Calculated properties

Within r²SCAN, Ga<sub>5</sub>Al<sub>5</sub>BiSb<sub>7</sub>As<sub>2</sub> [P1] is found to have a calculated band gap of 0.99 eV. the (0 1 0) ordered BiBr<sub>2.5</sub>Cl<sub>0.5</sub> surface [Pm] was studied in r²SCAN+rVV10, where its E<sub>surf</sub> equals 0.21 J m⁻². Within r²SCAN, MgCuSi [P63/mmc] is found to have an E<sub>form</sub> of -0.09 eV atom⁻¹. Within r²SCAN+rVV10, černýite (Cu<sub>2</sub>CdSnS<sub>4</sub>) is found to have a calculated density of 4.83 g/cm^3, an E<sub>hull</sub> (compound itself excluded from the hull) of 7 meV atom⁻¹ and an E<sub>coh</sub> per atom of 3.70 eV atom⁻¹. In the lab, it shows a density of 4.778 g/cm³ (stannite, 300 K, X-ray). Within r²SCAN+rVV10, Ba<sub>2</sub>PbSbO<sub>6</sub> [R-3] is found to have an atomic volume of 15.3 Å³/atom. CuSbS<sub>2</sub> [C2/c] was studied in r²SCAN+rVV10, where its modulus of rigidity equals 20 GPa and its Young's modulus of elasticity equals 51 GPa. CoGeO3 [C2/c] was studied in r²SCAN+U, where its bulk modulus B<sub>0</sub> equals 136 GPa. Within r²SCAN, LiSiAsO5 [P-1] is found to have a bulk modulus B<sub>0</sub> of 99 GPa.